Simulation summary

Calculations on HCl-induced Ge–N bond rupture in the oxidized germanium nitride surface model GeF₃-NH₂ under aqueous conditions (microsolvated by 3 additional H2O, c(preassociated etchant) = 1 mol/L, associative path) with LC-ωPBE-D3(BJ)/SMD//B3LYP-D4 (remark: this method missed its lab check; in ωB97M-V/SMD it lies below a neighboring minimum, so is no barrier from that side) yield a Gibbs energy of the second transition state relative to the separated reactants (H transfer, 25 °C) of -26.8 kJ/mol.

Calculations on hydrolysis of the In–P bond in the InP cluster model In(OH)₂(H₂O)-PH₂ by H2O in aqueous solution (extra explicit H2O: 4, medium: pure water, reaction: hydrolysis) with ωB97M-V/C-PCM//B3LYP-D4 (remark: this method missed its lab check; in ωB97M-V/SMD it lies below a neighboring minimum, so is no barrier from that side; includes the metal's uptake of water; the metal may hold too few waters) yield a Gibbs energy of the second transition state relative to the separated reactants (In-P breaks, 25 °C) of 13.6 kJ/mol.

With ωB97M-V/C-PCM//B3LYP-D4, we obtain for the wet-etch step in which HF₂⁻(aq) cleaves the Si-Si bond of SiH₃-SiH₃ (cluster model of Si) (4 extra explicit H2O, [etchant] = 1 M, associative pathway) (remark: this method missed its lab check; no saddle was found, so a constrained structure stands in for it) a Gibbs energy of the second transition state relative to the separated reactants (Si-Si breaks, 25 °C) of 89.5 kJ/mol.

Calculations on water-induced Si–O bond rupture in a low-κ organosilicate modeled as a Si(CH₃)₂(OH)-OH cluster in aqueous solution (associative pathway in pure water, 3 extra explicit H2O) with LC-ωPBE-D3(BJ)/SMD//B3LYP-D4 (remark: this method missed its lab check; in ωB97M-V/SMD it lies below a neighboring minimum, so is no barrier from that side) yield a Gibbs energy of the second transition state relative to the separated reactants (H transfer, 25 °C) of 121.8 kJ/mol and a Gibbs energy of the third transition state relative to the separated reactants (H transfer, 25 °C) of 125.5 kJ/mol.

Calculations on the aqueous-phase hydrolysis of the Ge-O linkage by H₃O⁺ in the Ge(OH)₃-OGe(OH)₃ cluster representing GeO₂ (4 extra explicit H2O, [etchant] = 1 M, associative pathway) with r²SCAN-D4/SMD//B3LYP-D4 (remark: this method missed its lab check; in ωB97M-V/SMD it lies below a neighboring minimum, so is no barrier from that side; probably too high, as the hydronium must stay beside the bond) yield a Gibbs energy of the second transition state relative to the separated reactants (H transfer, 25 °C) of 25.4 kJ/mol and a Gibbs energy of the third transition state relative to the separated reactants (H transfer, 25 °C) of 24.0 kJ/mol.

Calculations on the Si-Si oxidation step for Si in HCl/H₂O₂/H2O solution (cluster model: SiH₂(OH)-SiH₃) (3 more explicit waters, c(etchant) = 1 mol/L, etchant preassembled, oxidation in multiple steps) with DLPNO-CCSD(T)/CBS//B3LYP-D4 plus ωB97M-V/SMD solvation (remark: this method missed its lab check; in ωB97M-V/SMD it lies below a neighboring minimum, so is no barrier from that side) yield a Gibbs energy of the second transition state relative to the separated reactants (H transfer, 25 °C) of 44.1 kJ/mol.

With DLPNO-CCSD(T)/CBS//B3LYP-D4 plus ωB97M-V/SMD solvation, we obtain for the splitting of the Si–Br bond in SiH₂(SiH₃)–Br (a cluster mimicking Si after halogen-based etching) on reaction with HF under aqueous conditions (3 extra explicit H2O, [etchant] = 1 M, associative pathway) (remark: this method missed its lab check; no saddle was found, so a constrained structure stands in for it) a Gibbs energy of the second transition state relative to the separated reactants (Si-Br breaks, 25 °C) of 10.7 kJ/mol.

With r²SCAN-D4/SMD//B3LYP-D4, we obtain for the Sn–O bond-breaking reaction of H₃PO₄ with the Sn(CH₃)(OH)₂-OSn(OH)₂CH₃ cluster (Sn-oxo photoresist model) in water (with 3 extra explicit water molecules and 1 M etchant, route where the new group first attaches to the metal) (remark: this method missed its lab check; no saddle was found, so a constrained structure stands in for it; includes the metal's uptake of water; the metal may hold too few waters; forms with a further bridge, which can be much lower, were left out) a Gibbs energy of the second transition state relative to the separated reactants (Sn-O breaks, 25 °C) of -32.4 kJ/mol.

Calculations on the aqueous cleavage of the Si-Sb bond of Si(OH)3-SbH2 (a cluster model of antimony-doped silicon) by F⁻ (3 extra explicit H2O, [etchant] = 1 M, associative pathway) with ωB97M-V/SMD//B3LYP-D4 (remark: this method missed its lab check; no saddle was found, so a constrained structure stands in for it) yield a Gibbs energy of the second transition state relative to the separated reactants (Si-Sb breaks, 25 °C) of 16.6 kJ/mol.

With r²SCAN-D4/SMD//B3LYP-D4, we obtain for the aqueous cleavage of the Si-O bond of Si(OH)F2-OH by F⁻ with NH4⁺ (microsolvated by 3 additional H2O, c(preassociated etchant) = 1 mol/L, associative path) (remark: this method missed its lab check; in ωB97M-V/SMD it lies below a neighboring minimum, so is no barrier from that side) a Gibbs energy of the second transition state relative to the separated reactants (2 H transfers, 25 °C) of 16.2 kJ/mol.

With DLPNO-CCSD(T)/CBS//B3LYP-D4 plus ωB97M-V/SMD solvation, we obtain for the aqueous cleavage of the Si-N bond of SiF3-N(CH3)2 (a cluster model of SiCN) by water (3 further explicit waters, in pure water, associative path) (remark: this method missed its lab check; in ωB97M-V/SMD it lies below a neighboring minimum, so is no barrier from that side; a structure keeps a stray imaginary mode) a Gibbs energy of the second transition state relative to the separated reactants (H transfer, 25 °C) of 40.4 kJ/mol.

With ωB97M-V/C-PCM//B3LYP-D4, we obtain for the aqueous cleavage of the Si-H bond of Si(SiH3)F2-H (a cluster model of silicon) by acid hydrolysis with H3O⁺ (3 further explicit waters, etchant at 1 mol/L, associative path) (remark: this method missed its lab check; in ωB97M-V/SMD it lies below a neighboring minimum, so is no barrier from that side; probably too high, as the hydronium must stay beside the bond) a Gibbs energy of the second transition state relative to the separated reactants (H transfer, 25 °C) of 81.7 kJ/mol.